Computed values

- VSi2 (space group No. 180), B at an interstitial site (B_{i}), under 1 bar each of B2H6 and H2, if no compound forms: DFT-r2SCAN (remark: not checked against measurements) common logarithm of the equilibrium B-to-host atom ratio in solid solution at 100 °C -12.4, common logarithm of the equilibrium B-to-host atom ratio in solid solution at 400 °C -4.9
- Zr (space group No. 194), B at an interstitial site (B_{i}), under 1 bar each of B2H6 and H2, if no compound forms: RPBE on rescaled r2SCAN geometries (remark: the same calculation in r2SCAN missed its lab check on heats of solution; beyond the dilute limit, so only a formal value) common logarithm of the equilibrium B-to-host atom ratio in solid solution at 100 °C 13.8, common logarithm of the equilibrium B-to-host atom ratio in solid solution at 400 °C 10.0, common logarithm of the equilibrium B-to-host atom ratio in solid solution at 800 °C 8.3
- Ta (space group P42/mnm), interstitial B, under 1 bar each of B2H6 and H2, if no compound forms: RPBE on rescaled r2SCAN geometries (remark: the same calculation in r2SCAN missed its lab check on heats of solution; beyond the dilute limit, so only a formal value) common logarithm of the equilibrium B-to-host atom ratio in solid solution at 100 °C 10.3, common logarithm of the equilibrium B-to-host atom ratio in solid solution at 400 °C 7.8, common logarithm of the equilibrium B-to-host atom ratio in solid solution at 800 °C 6.7
- V (space group No. 229), B–vacancy complex, vacancies in equilibrium, under 1 bar each of B2H6 and H2, if no compound forms: PBEsol on rescaled r2SCAN geometries (remark: not checked against measurements; run without spin, though r2SCAN would give the crystal moments; beyond the dilute limit, so only a formal value) common logarithm of the equilibrium B-to-host atom ratio in solid solution at 100 °C 4.6, common logarithm of the equilibrium B-to-host atom ratio in solid solution at 400 °C 5.2, common logarithm of the equilibrium B-to-host atom ratio in solid solution at 800 °C 5.6